Computed values

- RhPt3 [I4/mmm], (100) surface, 5.8 Å film: r²SCAN calculated band gap 0.00 eV
- CaRuB(101) surface [#129], 10.6 Å film: GGA-PBEsol calculated band gap 0.00 eV
- Sc₄Co₂Au, (0001) slab, about 14 Å thick (on the ordered crystal's own axes): HSE calculated band gap 0.00 eV
- K₇LiO₄ [#215]: r²SCAN calculated band gap 2.27 eV
- TaO(110) surface [#221], 12.8 Å film: HSE calculated band gap 0.00 eV
- Sr₂CuSi(112̄0) surface [#160], 4.2 Å film: r²SCAN calculated band gap 0.00 eV
- MgHf2S4 [C2/m], (001) surface, 16.4 Å film: HSE calculated band gap 0.00 eV
- ZrW₂MoN₂ [#99]: r2SCAN+rVV10 calculated band gap 0.00 eV